1. Li5ScS4 [R3m]: r²SCAN enthalpy of formation -1.66 eV atom⁻¹
2. RuOs9 [R3m, no. 160]: r²SCAN enthalpy of formation 0.03 eV atom⁻¹
3. Ca3La3Au8 [R3, no. 146]: r²SCAN enthalpy of formation -0.87 eV atom⁻¹
4. Tl3PS3 [R3m, no. 160]: r2SCAN+rVV10 enthalpy of formation -0.42 eV atom⁻¹
5. CaCo2SiAs [P4/mmm, no. 123]: r²SCAN enthalpy of formation -0.56 eV atom⁻¹
6. Cs4K2Ni2O7 [P-1, no. 2]: r2SCAN+rVV10 enthalpy of formation -1.31 eV atom⁻¹
7. Mo4CrGeB2 [I4/mcm, no. 140]: r²SCAN enthalpy of formation -0.32 eV atom⁻¹
8. MgP2O6 [C2/c]: r2SCAN+rVV10 enthalpy of formation -2.63 eV atom⁻¹
9. LaRh2O6 [P-31m, no. 162]: r²SCAN enthalpy of formation -1.64 eV atom⁻¹
10. Hf3Ni3Sb4 [R3m, no. 160], spin polarization neglected: r²SCAN enthalpy of formation -0.57 eV atom⁻¹
11. CsAtF [I4/mmm, no. 139]: r2SCAN+rVV10 enthalpy of formation -1.94 eV atom⁻¹
12. LiYTe2 [I4_1/amd, no. 141]: r²SCAN enthalpy of formation -1.51 eV atom⁻¹
13. VBeSi [Pnma]: r²SCAN enthalpy of formation -0.36 eV atom⁻¹
14. GdWRu4Si3 [P4/nmm, no. 129]: r²SCAN enthalpy of formation -0.65 eV atom⁻¹
15. Li2Ba [Fd-3m, no. 227]: r²SCAN enthalpy of formation 0.01 eV atom⁻¹
16. Mg2CrRuO6 [R3, no. 146]: r2SCAN+U enthalpy of formation -2.24 eV atom⁻¹
17. Pr10Si6O20(CN2)N4 [P-1, no. 2]: r²SCAN enthalpy of formation -2.96 eV atom⁻¹
18. CaRu2O6 [P-31m, no. 162]: r²SCAN enthalpy of formation -1.66 eV atom⁻¹
19. K2CdGeO4 [I-4, no. 82]: r²SCAN enthalpy of formation -1.76 eV atom⁻¹
20. NaGaOS [Pmc2_1, no. 26]: r²SCAN enthalpy of formation -1.60 eV atom⁻¹
21. Sc9Cl11 [Amm2]: r²SCAN enthalpy of formation -1.82 eV atom⁻¹
22. MgOs2O6 [P312, no. 149]: r²SCAN enthalpy of formation -1.53 eV atom⁻¹
23. Ra2SnCl6 [P31m, no. 157]: r2SCAN+rVV10 enthalpy of formation -2.38 eV atom⁻¹
24. ArSi2O4 [F-43m, no. 216]: r²SCAN enthalpy of formation -2.52 eV atom⁻¹
25. K2IrF6 (potassium hexafluoroiridate(IV)) [P-3m1, no. 164]: r²SCAN enthalpy of formation -2.43 eV atom⁻¹
26. SrAg3(PO4)2 [C2/m, no. 12]: r²SCAN enthalpy of formation -1.85 eV atom⁻¹
27. Hf3Pd4 [R-3, no. 148]: r²SCAN enthalpy of formation -0.73 eV atom⁻¹
28. Cs2NaIrO4 [I4/mmm]: r²SCAN enthalpy of formation -1.32 eV atom⁻¹
29. CoF2 (cobalt difluoride) [C2/m, no. 12]: r2SCAN+U enthalpy of formation -2.32 eV atom⁻¹ [experimental value: CoF2 (tetragonal, P42/mnm): formation enthalpy -666 kJ/mol, or -2.3 eV/atom]
30. beta-KSiH3 [Pnma]: GGA-PBE enthalpy of formation -0.14 eV atom⁻¹
31. CaTi2Ga4 [I4/mmm, no. 139]: r²SCAN enthalpy of formation -0.49 eV atom⁻¹
32. CaP [P-62m]: HSEsol enthalpy of formation -1.21 eV atom⁻¹